Simulation summary

MgNi₂Al (space group Fm-3m, no. 225) was studied in DFT (r2SCAN), where its absorption of a small sphere in water (400 to 700 nm) equals 24 μm²/μm³ and its absorption of a small sphere in water (700 to 1350 nm) equals 7.5 μm²/μm³.